AgKO2 (space group Pmmm, no. 47), under biaxial strain of -1% in the (001) plane by PBEsol => hole mass (harmonic mean over directions) 1.614 m_e, energy relative to the unstrained cell 1.438 meV/atom, mean in-plane stress, positive in tension -1.310 GPa
AlCu3Ag4 (space group I4/mmm, no. 139) by LAK => density of states within about 0.2 eV of the Fermi level 0.285 states/eV per atom
Ga3LaMg4 (space group P4/mmm, no. 123) by optB86b-vdW => volume 22.3 Å³ per atom
AlIr6Zn5 (space group Immm, no. 71), uniaxial [100] strain of -2% by HSE06 => density of states within about 0.4 eV of the Fermi level 0.368 states/eV per atom, energy relative to the unstrained cell 5.320 meV/atom, uniaxial stress, positive in tension -6.081 GPa
Ni3RuCu3Mo (space group Pmm2, no. 25) by r²SCAN => volume 12.0 Å³ per atom
Ti2SnCaO6 (space group P4mm, no. 99) by r²SCAN => hole mass (harmonic mean over directions) 0.674 m_e
BiBa4Te2I (space group I4/mmm, no. 139) by PET-MAD-S 1.6 (machine-learned potential) => elastic constant C44 10.59 GPa, Poisson's ratio (Hill average) 0.241, longitudinal speed of sound in a polycrystal 2.983 km/s, transverse speed of sound in a polycrystal 1.743 km/s, elastic Debye temperature 162.0 K
Eu4Sb2O (space group I4/mmm, no. 139), under biaxial strain of +1.6% in the (001) plane by r²SCAN => spin polarisation near the Fermi level 98.52 %, largest spin moment on one atom 6.578 μB